Computed values

Q: What does r²SCAN+rVV10 give for hexagonal Se1 Sn1 in P6$_{3}$/mmc?
A: The magnetic moment is 0.0 μB per atom.